DFT results

Crystal & System & Theory & Remark & Result \\
\hline
amorphous In-Ga-Zn oxide (In:Ga:Zn = 4:1:1) & O atom (neighbours Zn at 1.93 Å (which has 4 O), Zn at 1.94 Å (4 O), In at 2.08 Å (5 O), In at 2.37 Å (6 O)), defect-free, quenched sample 1, 1 eV broadening, energy scale calibrated to ZnO's measured peak & r²SCAN with a full core hole & not checked against measurements; a learned potential made the glass & O K-edge XAS peak cross-section (1st of 2 peaks) 1.02 Mb; σ$_{peak}$ (O K-edge, 2nd of 2 peaks) 0.93 Mb \\
amorphous InGaZnO4 (cooled at 270 K/ps) & O atom (neighbours Zn at 1.92 Å (which has 4 O), Ga at 1.99 Å (5 O), In at 2.05 Å (4 O), Zn at 2.14 Å (5 O); 1.76 Å from the defect) at an O vacancy (charge +2; the missing O was bonded to 2 In and 2 Zn; nearest metals Zn at 1.6 Å, Zn at 1.9 Å, In at 2.5 Å, In at 2.6 Å and Ga at 3.0 Å), 1 eV broadening, energy scale calibrated to ZnO's measured peak & r²SCAN with a full core hole & not checked against measurements; a learned potential made the glass; includes a lasting rearrangement of the glass & O K-edge XAS peak cross-section (1st of 3 peaks) 0.99 Mb; σ$_{peak}$ (O K-edge, 2nd of 3 peaks) 0.76 Mb; σ$_{peak}$ (O K-edge XAS, peak 3 of 3) 0.63 Mb \\
amorphous In-Ga-Zn oxide (In:Ga:Zn = 1:3:2) & O atom (neighbours Ga at 1.82 Å (which has 4 O), Ga at 1.83 Å (4 O), Zn at 2.06 Å (4 O); 3.9 Å from the defect) at an O vacancy (charge 0; the missing O was bonded to 1 In, 1 Ga and 1 Zn; nearest metals Zn at 1.7 Å, In at 2.0 Å, Ga at 2.6 Å, Zn at 3.2 Å and Ga at 3.6 Å), 1 eV broadening, energy scale calibrated to ZnO's measured peak & r²SCAN with a full core hole & not checked against measurements; a learned potential made the glass & O K-edge XAS peak cross-section (1st of 3 peaks) 1.01 Mb; σ$_{peak}$ (O K-edge, 2nd of 3 peaks) 1.09 Mb; σ$_{peak}$ (O K-edge XAS, peak 3 of 3) 0.52 Mb \\
amorphous In-Ga-Zn oxide (In:Ga:Zn = 1:3:6) & O atom (neighbours Ga at 1.87 Å (which has 4 O), Zn at 1.97 Å (4 O), Zn at 1.97 Å (4 O), Zn at 2.25 Å (5 O)), defect-free, quenched sample 2, 1 eV broadening, energy scale calibrated to ZnO's measured peak & LAK with a full core hole on r²SCAN geometries & not checked against measurements; a learned potential made the glass & O K-edge XAS peak cross-section (1st of 3 peaks) 1.08 Mb; σ$_{peak}$ (O K-edge, 2nd of 3 peaks) 0.83 Mb; σ$_{peak}$ (O K-edge XAS, peak 3 of 3) 0.58 Mb \\
amorphous In-Ga-Zn oxide (In:Ga:Zn = 3:1:1) & O atom (neighbours In at 2.10 Å (which has 5 O), In at 2.12 Å (6 O), In at 2.12 Å (5 O); 2.23 Å from the defect) at an O vacancy (charge +2; the missing O was bonded to 3 In; nearest metals In at 2.2 Å, In at 2.2 Å, In at 2.7 Å, In at 3.4 Å and In at 3.6 Å), 1 eV broadening, energy scale calibrated to ZnO's measured peak & r²SCAN with a full core hole & not checked against measurements; a learned potential made the glass; includes a lasting rearrangement of the glass & O K-edge XAS peak cross-section (1st of 3 peaks) 1.32 Mb; σ$_{peak}$ (O K-edge, 2nd of 3 peaks) 0.61 Mb; σ$_{peak}$ (O K-edge XAS, peak 3 of 3) 0.57 Mb \\
amorphous indium-zinc oxide (1:3 In:Zn) & O atom (neighbours Zn at 1.94 Å (which has 5 O), Zn at 1.99 Å (4 O), Zn at 2.00 Å (4 O), Zn at 2.01 Å (4 O)), sample 3, generated by quenching, no defect introduced, smeared by 1 eV, energy axis anchored to the peak position measured for ZnO & r²SCAN with half a core hole & not checked against measurements; a learned potential made the glass & O K-edge XAS peak cross-section (1st of 2 peaks) 1.39 Mb; σ$_{peak}$ (O K-edge, 2nd of 2 peaks) 0.54 Mb \\
amorphous Ga2O3 & O atom (neighbours Ga at 1.85 Å (which has 4 O), Ga at 1.97 Å (5 O), Ga at 2.13 Å (6 O)), defect-free, quenched sample 3, 1 eV broadening, energy scale calibrated to ZnO's measured peak & r²SCAN with half a core hole & not checked against measurements; a learned potential made the glass & O K-edge XAS peak cross-section (1st of 3 peaks) 1.37 Mb; σ$_{peak}$ (O K-edge, 2nd of 3 peaks) 1.05 Mb; σ$_{peak}$ (O K-edge XAS, peak 3 of 3) 0.86 Mb \\
amorphous phase of In-Ga-Zn-O with 10:1:1 cation stoichiometry & O atom (neighbours In at 2.04 Å (which has 5 O), In at 2.14 Å (5 O), In at 2.17 Å (6 O)), sample 4, generated by quenching, no defect introduced, smeared by 1 eV, energy axis anchored to the peak position measured for ZnO & r²SCAN with half a core hole & not checked against measurements; a learned potential made the glass & O K-edge XAS peak cross-section (1st of 3 peaks) 1.14 Mb; σ$_{peak}$ (O K-edge, 2nd of 3 peaks) 0.91 Mb; σ$_{peak}$ (O K-edge XAS, peak 3 of 3) 0.44 Mb \\